[r²SCAN] CuMg30AlO32 (P4/mmm): r2SCAN Eg w/o SOC = 1.84 eV
[r2SCAN shifted to the HSE06 gap] parakeldyshite (Na₂ZrSi₂O₇): refractive index for 589 nm light polarised at an angle of 23° to the b-axis = 1.67, refractive index (589 nm, 21° from c) = 1.69, principal refractive index at 589 nm (32° from a) = 1.72
[r²SCAN] ZrCo₂Ga₃ (P6/mmm): volume dependence of the magnetic moment, ∂ln m/∂ln V = 6.42, K = 149 GPa
[r²SCAN] Y₅Pt₂Au (I4/mcm): mean atomic volume = 24.8 Å^3/atom